band alignment (HSE06, as a correction to r2SCAN) gives a (21-34)-oriented surface of Ho3ScO6 (R-3, #148) (remark: 4f levels left out) an E_CBM − E_CBM(GaN) at the HSE06 level of 2.95 eV, an E_v(GaN) − E_v at the HSE06 level of -0.06 eV and a HSE06 limiting barrier height from GaN at the most stable surface of -0.06 eV.
band alignment (HSE06, as a correction to r2SCAN) gives a (001)-oriented surface of strontium diphosphate (P-1, #2) (against: GaN) (remark: from the mean of two faces 0.4 eV apart) an E_CBM − E_CBM(GaN) at the HSE06 level of 3.15 eV, an E_v(GaN) − E_v at the HSE06 level of 0.67 eV and a HSE06 limiting barrier height from GaN at the most stable surface of 0.67 eV.
band alignment (HSE06, as a correction to r2SCAN) predicts that a (100)-oriented surface of orthorhombic lanthanum lutetium oxide has an E_CBM − E_CBM(GaN) at the HSE06 level of 3.07 eV, an E_v(GaN) − E_v at the HSE06 level of 0.09 eV and a HSE06 limiting barrier height from GaN at the most stable surface of 0.09 eV.
band alignment (HSE06, as a correction to r2SCAN) gives a (10-1)-oriented surface of alpha-strontium germanate an E_CBM − E_CBM(GaN) at the HSE06 level of 0.37 eV, an E_v(GaN) − E_v at the HSE06 level of 1.72 eV and a HSE06 limiting barrier height from GaN at the most stable surface of 0.37 eV.
band alignment (HSE06, as a correction to r2SCAN+rVV10) gives a (010)-oriented surface of BeGeN2 (Pna2_1, #33) (against: GaN) an E_CBM − E_CBM(GaN) at the HSE06 level of 1.33 eV, an E_v(GaN) − E_v at the HSE06 level of 0.48 eV and a minimum band offset relative to GaN (HSE06) of 0.48 eV.
band alignment (HSE06, as a correction to r2SCAN) predicts that the (01-12) surface of Ba3W2O9 (R-3c) has an E_CBM − E_CBM(GaN) at the HSE06 level of 1.21 eV, an E_v(GaN) − E_v at the HSE06 level of 0.72 eV and a HSE06 limiting barrier height from GaN at the most stable surface of 0.72 eV.
band alignment (HSE06, as a correction to r2SCAN) gives a (001)-oriented surface of Ca2MoO4 (Pbca, #61) an E_CBM − E_CBM(GaN) at the HSE06 level of 2.11 eV, an E_v(GaN) − E_v at the HSE06 level of -3.58 eV and a HSE06 limiting barrier height from GaN at the most stable surface of -3.58 eV.